At the r2SCAN+U level, Fe8Ti3O18 (space group C2/m, no. 12) shows a zone-center phonon frequency shift due to spin-phonon coupling of 44 cm⁻¹ and a lowest Γ-point optical phonon frequency across both magnetic orders of 41 cm⁻¹.